{"formula": "Ge1 Te4 Ti1", "sg": "P2₁2₁2, orthorhombic", "xc": "HSE06", "remark": "doubtful: the cell and its end members may not have kept one structure", "E_mix (ref. GeTe₂ and TiTe₂, both Pbcn) [meV/atom]": 43.96}
{"formula": "TiGe3Te8", "sg": "P2", "xc": "HSE06", "remark": "doubtful: the cell and its end members may not have kept one structure", "E_mix (ref. GeTe₂ and TiTe₂, both Pbcn) [meV/atom]": 41.41}